First-principles data

With r2SCAN+rVV10, we obtain for orthorhombic IrBiSe (Pbca, No. 61) a shear modulus of 72 GPa and a Young's modulus of 183 GPa.

With r2SCAN+rVV10, we obtain for monoclinic Al2InZnAsSe4 (C2, No. 5) a shear modulus of 27 GPa and a Young's modulus of 69 GPa.

With r2SCAN+U, we obtain for orthorhombic LaPbRbF6 (Imm2, No. 44) a shear modulus of 20 GPa and a Young's modulus of 54 GPa.

With r2SCAN+rVV10, we obtain for tetragonal NbBa2O4 (I4/mmm, No. 139) a shear modulus of 56 GPa and a Young's modulus of 148 GPa.

With r2SCAN+U, we obtain for monoclinic Co5Ni10O16 (C2, No. 5) a shear modulus of 72 GPa and a Young's modulus of 193 GPa.

Calculations on trigonal SnTi5Ag12S18 (P3, No. 143) with r2SCAN+rVV10 yield a shear modulus of 20 GPa and a Young's modulus of 55 GPa.

Calculations on Cs4Ni2Te5S (P1) with r2SCAN+rVV10 yield a shear modulus of 8 GPa and a Young's modulus of 21 GPa.

With r2SCAN meta-GGA, we obtain for orthorhombic Mn4Fe10Si4Bi5 (Cmmm, No. 65) a shear modulus of 34 GPa and a Young's modulus of 88 GPa.

With r2SCAN meta-GGA, we obtain for orthorhombic CrLu2O6 (P2_12_12_1, No. 19) a shear modulus of 59 GPa and a Young's modulus of 151 GPa.

Calculations on tetragonal ZnCd2HgTe4 (P-4m2, No. 115) with r2SCAN+rVV10 yield a shear modulus of 15 GPa and a Young's modulus of 42 GPa.

Calculations on trigonal ZrTh2O6 (P-3m1, No. 164) with r2SCAN meta-GGA yield a shear modulus of 95 GPa and a Young's modulus of 248 GPa.

Calculations on orthorhombic Ir5FeLa4 (Pmna, No. 53) with r2SCAN meta-GGA yield a shear modulus of 21 GPa and a Young's modulus of 59 GPa.

With r2SCAN meta-GGA, we obtain for tetragonal TiBaN2 (P4/nmm, No. 129) a shear modulus of 49.3 GPa and a Young's modulus of 129 GPa.

Calculations on rhombohedral Ni8O9 (R-3m, No. 166) with r2SCAN+U+rVV10 yield a shear modulus of 101 GPa and a Young's modulus of 262 GPa.

Calculations on monoclinic InBiCs2S4 (P2/c, No. 13) with r2SCAN+rVV10 yield a shear modulus of 23 GPa and a Young's modulus of 60 GPa.

Calculations on YOsIr (R-3m) with r2SCAN meta-GGA yield a shear modulus of 74 GPa and a Young's modulus of 200 GPa.

With r2SCAN meta-GGA, we obtain for YIrZn (Pnma) a shear modulus of 37 GPa and a Young's modulus of 101 GPa.

With r2SCAN meta-GGA, we obtain for RbBa4Nb13O22 (I4mm) a shear modulus of 92 GPa and a Young's modulus of 233 GPa.

With r2SCAN meta-GGA, we obtain for monoclinic HgLi4Ge2O7 (Cc, No. 9) a shear modulus of 33 GPa and a Young's modulus of 86 GPa.

Calculations on trigonal Sm6Ge3Se14 (P3, No. 143) with r2SCAN+rVV10 yield a shear modulus of 30 GPa and a Young's modulus of 78 GPa.

With r2SCAN meta-GGA, we obtain for monoclinic WNb35N18 (Cm, No. 8) a shear modulus of 134 GPa and a Young's modulus of 345 GPa.

Calculations on Y2O2Se (P-3m1) with r2SCAN meta-GGA yield a shear modulus of 68 GPa and a Young's modulus of 170 GPa.

Calculations on cubic BiLaNaSb3O11 (P23, No. 195) with r2SCAN meta-GGA yield a shear modulus of 59 GPa and a Young's modulus of 154 GPa.

Calculations on orthorhombic Na2GeSe3 (Cmc2_1, No. 36) with r2SCAN+rVV10 yield a shear modulus of 7 GPa and a Young's modulus of 20 GPa.